Calculated properties

formula & space group & system & theory & bond length H-Ge (at the defect) [Å] \\
\hline
α-alumina & R$\bar{3}$c & ($\mathrm{H_{i}}$–$\mathrm{Ge_{Al}}$) defect complex, defect charge -1, C3 point symmetry & PBEsol at r²SCAN's lattice & 1.508 \\